Computed values

clean Ru(0001), N atom (bonded to 2 C and W) of intact adsorbed W(NtBu)2(NMe2)2, coverage = 0.63/nm2 | PBEsol ΔSCF on r2SCAN+rVV10 geometries (remark: its lab check passed, but had no case like this; partly dissociated, with a bond stretched by over 18%; at best metastable, as a reacted form is lower) | core-level N 1s binding energy (from the Fermi level, calibrated to one measured line): 398.24 eV